DFT results

Within r2SCAN+rVV10, Au(001) on MgWO4(−111) (wolframite structure) (remark: this method failed a lab check: a work of adhesion's change between two substrates) is found to have a separation work of 0.55 J/m^2, a work of adhesion (capped at twice the metal surface energy) of 0.55 J/m^2 and a contact angle of 127 deg.
Within r2SCAN+rVV10, Ga$_2$AsP (100) [zincblende (110)] covered by ZnAl$_2$O$_4$ (110) is found to have an ideal work of separation (W$_{sep}$) of 1.24 J/m^2, a minimum interfacial distance of 1.92 Å and a dipole potential step across the interface of -0.16 eV.